Calculations on SnSi3O8 in P2/m (Pm order) with rigid-ion Morse (force field) yield a volume per atom of 9.2 Å3/atom.
With revPBE, we obtain for CsCl-type AlIr a volume per atom of 13.8 Å3/atom.
With r²SCAN+rVV10, we obtain for trigonal ReMoS2Se2 in P3m1, No. 156 a volume per atom of 19.2 Å3/atom.
Calculations on monoclinic Ru2Ba3S7 in C2/m, No. 12 (P = 1 GPa) with PET-MAD-S 1.6 (machine-learned potential) yield a volume per atom of 22.8 Å3/atom.